Compound	Space group	Theory	Result
monoclinic LiLa2PtO6	No. 14	r²SCAN	first-neighbor distance r(Pt–O) 1.97 Å; first-neighbor distance r(Li–O) 2.05 Å; first-neighbor distance r(La–O) 2.42 Å
tetragonal Pt2VAl	No. 123	r²SCAN	volume-specific absorption cross-section σ_abs/V of a small sphere in H₂O (400–700 nm) 11 μm²/μm³; volume-specific absorption cross-section σ_abs/V of a small sphere in H₂O (700–1350 nm) 4.6 μm²/μm³
orthorhombic Ti2CrSi6	No. 21	r²SCAN	elastic shear modulus 140 GPa; elastic modulus 328 GPa; Poisson's ratio 0.17; calculated density 4.43 g/cm³; bulk modulus B 166 GPa; universal anisotropy index A^U 0.14
tetragonal Sc12CuIn3	No. 123	r²SCAN	net spin moment 0.37 μB/atom
Rb2WO4	C2/m	GW (G0W0 from r2SCAN)	calculated minimum direct energy gap 7.47 eV; quasiparticle weight at the valence band maximum 0.78; quasiparticle residue at the bottom of the conduction band 0.87; calculated SOC-corrected band gap 7.31 eV; calculated SOC-corrected minimum direct gap 7.47 eV
triclinic C17H11BCl2F2N2O2	No. 2	r2SCAN+rVV10	conduction-band density-of-states effective mass 9.0 m₀; effective density of states for electrons at T = 300 K 6.8e+20 per cm³; energy separation to the next conduction band 0.01 eV; effective mass of holes 28 m₀; mdh* 12 m₀; Nv at 300 K 1.1e+21 per cm³
orthorhombic CaErO(BO3)	No. 62	r²SCAN	conduction-band density-of-states effective mass 0.57 m₀; effective density of states for electrons at T = 300 K 1.1e+19 per cm³; energy separation to the next conduction band 0.33 eV; effective mass of holes 2.6 m₀; mdh* 3.1 m₀; Nv at 300 K 1.4e+20 per cm³
orthorhombic RbGdHgTe3	No. 63	r2SCAN+rVV10 shifted to the HSE06 gap	index of refraction for a-polarized light (589 nm) 3.18; nb(589 nm) 2.97; real part of the refractive index for E ∥ c at 589 nm 3.34
Ag3IBr6	P21	r2SCAN+rVV10	average Ag Bader charge 0.53 e; average I Bader charge 0.61 e; average Br Bader charge -0.37 e
triclinic C12H8Cl6O2	No. 2	r2SCAN+rVV10 shifted to the HSE06 gap	refractive index at 589 nm for light polarized at 54° to a 1.68; refractive index at 589 nm at 30° to the c axis 1.76; 589 nm refractive index along an indicatrix axis inclined at 38° to b 1.88
tetragonal Pd12CuBi3	No. 123	r²SCAN	imaginary part of the interband dielectric function at 3 eV 12; imaginary part of the interband dielectric function at 5 eV 6.3
tetragonal Mg2AgIn	No. 123	r²SCAN	resistivity × MFP, worst axis 11.0 ×10⁻¹⁶ Ω m²
monoclinic MgMn4Ta4Nb4O24	No. 3	r2SCAN+U	effective mass of electrons 17.00 m₀
tetragonal Mg3RhIn4	No. 139	r²SCAN	imaginary part of the interband dielectric function at 0.5 eV 59; imaginary part of the interband dielectric function at 0.75 eV 47; imaginary part of the interband dielectric function at 1 eV 48; imaginary part of the interband dielectric function at 1.25 eV 40; imaginary part of the interband dielectric function at 1.5 eV 29; imaginary part of the interband dielectric function at 2 eV 22
monoclinic Cu3SnSe3S	No. 8	r²SCAN	occupied Se 4p band centre relative to EF -3.46 eV; S 3p orbital occupancy per atom 4.8; occupied S 3p band centre relative to EF -4.03 eV
tetragonal Ti4CuAg	No. 123	r²SCAN	plasma frequency ωp 3.04 eV; square root of the mean-square Fermi velocity 3.16 ×10⁵ m/s; bulk resistivity × electron mean free path 18.3 ×10⁻¹⁶ Ω m²; minimum plasma frequency 2.71 eV; max. plasma freq. 3.19 eV; product of resistivity and electron mean free path along the most favourable axis 16.2 ×10⁻¹⁶ Ω m²